Simulation summary

Formula & Symmetry & Case & Functional & Specific surface energy [J/m2] \\
\hline
TiCo4Ge3 & P4/mmm & (112) surface & r2SCAN & 1.36 \\